With DFT (r2SCAN), we obtain for Hf2Zr2NbN5 in I4mm a unit-cell edge length a of 3.195 Å and a lattice constant c of 22.77 Å.
With DFT-PBEsol, we obtain for Cd substituting for Mg (site 2 of 2) in Mg4NiZn in Fmmm (1 in 16) a unit-cell edge length a of 9.004 Å, a b lattice parameter of 9.002 Å, a lattice constant c of 10.79 Å, an average distance from the dopant site to its 13 nearest neighbors of 3.037 Å and a ΔV_atom/V_atom of -0.304 %.
With r2SCAN+SOC, we obtain for a two-dimensional structure of Ta2Mo3S10 in Cm (2 layers thick) a theoretical band gap of 0.00 eV.
Calculations on the Si_Mg defect in rock-salt magnesium selenide in Fm-3m (1 of 27 replaced) with DFT-PBEsol yield a substitution energy of 2.74 eV.
Calculations on HfTiNbMn3 in I4/mmm with DFT-PBEsol yield a D(E) averaged from about 0.4 eV below to about 0.4 eV above EF of 0.991 states/eV per atom, a spin polarization ratio near the Fermi energy of -12.08 %, a largest local magnetic moment (spin contribution) of 0.396 Bohr magnetons and an energy of mixing ΔE_mix (reference states: Ti2NbMn3 and Hf2NbMn3, both in space group P4/mmm) of 15.42 meV/atom.
Calculations on the (101) surface of Ag9Cu in P4/m (10.1 Å film) with HSE12 (remark: doubtful: it includes the strain energy of another functional's geometry) yield a surface energy per unit area of 0.97 J/m2.
Calculations on a two-dimensional structure of ZnPS3 in P-1 (thickness 1 layer) with r2SCAN+D3(BJ) yield an E_vac − E_CBM of 3.21 eV.
With HISS, we obtain for a (100)-oriented film of YAuCuSi2 (roughly 10 Å in thickness, outermost Au sites occupied by Pd) a workfunction of 4.40 eV.
Calculations on FePd3 in I4/mmm with r2SCAN+SOC yield a D(E) averaged from about 0.2 eV below to about 0.2 eV above EF of 0.548 states/eV per atom, a largest local magnetic moment (spin contribution) of 3.472 Bohr magnetons and a largest orbital moment magnitude on any atom of 0.053 Bohr magnetons. In experiments on FePd3 (phase not stated), the ordered moment is 3 μB (for Fe).
With DFT (r2SCAN), we obtain for Mn2Ge in I4/mmm a net spin moment of 2.32 Bohr magnetons per atom.
Calculations on the (110) facet of CaCuO2 in Cmmm (film thickness 18.9 Å) with hybrid DFT (HSE06) (remark: doubtful: it includes the strain energy of another functional's geometry) yield a surface energy per unit area of 1.25 J/m2.
With optPBE-vdW, we obtain for the (001) surface of Fe2Pd7 in Fmmm (11.6 Å film) a workfunction of 5.02 eV.
With BEEF-vdW, we obtain for the (100) facet of Ni2ZrGe2 in I4/mmm (film thickness 3.8 Å) a theoretical band gap of 0.00 eV.
Calculations on B2 RuAl in Pm-3m with DFT (r2SCAN) yield a D(E) averaged from about 0.4 eV below to about 0.4 eV above EF of 0.715 states/eV per atom.
With DFT-PBEsol, we obtain for YLuInSc3Pd6 in Imm2 a D(E) averaged from about 0.4 eV below to about 0.4 eV above EF of 0.591 states/eV per atom, a shear modulus (VRH average) of 37.37 GPa, a modulus of elasticity (Hill average) of 101.4 GPa, a maximum zone-centre phonon frequency ω_max of the modelled cell of 230.3 cm⁻¹, an energy of mixing ΔE_mix (reference states: YLu2Sc3Pd6 and YIn2Sc3Pd6, both in space group Immm) of 9.292 meV/atom and an isotropic Poisson ratio (VRH) of 0.357.
Calculations on SrCaSe4 in P4/nbm with revPBE0 yield a theoretical band gap of 2.13 eV.
With r2SCAN+D3(BJ), we obtain for the neutral V_Y defect in YScCu in P31m (27-atom supercell, elemental reference states) a ΔEf of 3.05 eV.
With WC, we obtain for the neutral Y_Pt defect in La2YPt2 in P4/mbm (periodic cell with 30 atoms) a D(E) averaged from about 0.4 eV below to about 0.4 eV above EF of 1.042 states/eV per atom.
With DFT (r2SCAN), we obtain for the neutral Ru_Hf defect in HfRuRhIn in F-43m (periodic cell with 32 atoms) (remark: doubtful: the average over energy may be far from the value at the Fermi level itself, and can even change the other way) a D(E) averaged from about 0.4 eV below to about 0.4 eV above EF of 0.373 states/eV per atom.
With DFT (r2SCAN), we obtain for Si substituting for O in scheelite-type BaMoO4 in I41/a (1 in 16) a substitution energy of 7.17 eV.
Calculations on the (10-10) facet of Zr2Sn in P63/mmc (film thickness 8.7 Å) with DFT (LDA) (remark: doubtful: it includes the strain energy of another functional's geometry) yield a surface energy per unit area of 1.95 J/m2.
With BEEF-vdW, we obtain for the (100) facet of Ti3Sn2N5 in C2/m (film thickness 20.0 Å) (remark: doubtful: it includes the strain energy of another functional's geometry) a surface energy per unit area of -1.75 J/m2.
With DFT-PBEsol, we obtain for a (010)-oriented film of Sr2Zn3O5 (with a thickness of about 8 Å, orientation given in the ordered crystal's own axes) an ionization potential (IP) of 4.44 eV.
With optB86b-vdW, we obtain for the neutral Al_i defect in CaAl2Se4 in Cccm (28-atom supercell, elemental reference states) (remark: doubtful: it includes the strain energy of another functional's geometry) a ΔEf of 2.22 eV.